DFT results

Task: estimate the PBEsol result for ordered Zn-for-Si substitution (1 per 16 Si sites) in Si (Fd3̄m, no. 227) (charge-neutral Si₁₅Zn cell with F4̄3m symmetry, sheared on the (111) plane in the [112̄] direction, remaining stresses relaxed to zero) (remark: not checked against measurements; earlier instabilities weren't tested).
Answer: τ_ideal (true shear stress, first peak) 5.65 GPa, engineering shear strain γ_m corresponding to the stress maximum 28 % and relative change in ideal shear strength τ_max vs. the pure host -15.7 %

Task: estimate the RPBE result for an ordered alloy with Sc on 1 of 8 Al sites in AlN (P63mc) (wurtzite structure, neutral Al7ScN8 cell of symmetry P3m1, in shear on (10-10) along [-12-10], other stresses relaxed) (remark: not checked against measurements; earlier instabilities weren't tested).
Answer: τ_ideal (true shear stress, first peak) 13.0 GPa, engineering shear strain γ_m corresponding to the stress maximum 21 % and relative change in ideal shear strength τ_max vs. the pure host -27.6 %